| crystal | system | method | remark | Ga 1s binding energy shift in the initial-state approximation, relative to the Ga mean in the pristine film [eV] | initial-state Ga 1s core-level binding energy shift relative to the same atom in the defect-free structure [eV] |
|---|---|---|---|---|---|
| amorphous-phase InGaZnO<sub>4</sub> | Ga atom (bonded to 4 O; 3.27 Å from the defect) at interstitial H (charge -1; as a hydroxyl; nearest metals Zn at 2.4 Å, In at 2.6 Å, In at 2.6 Å, Zn at 2.8 Å and In at 3.2 Å) | DFT-r2SCAN | not checked against measurements; a learned potential made the glass; it may ionize in a larger cell; metals trap two of the electrons, and in HSE06 such forms are almost never as stable as charge +1; includes a lasting rearrangement of the glass; without the cell's charged background, about 0.2 eV higher per unit of positive charge; with the core hole its sign may differ | -0.28 | -0.15 |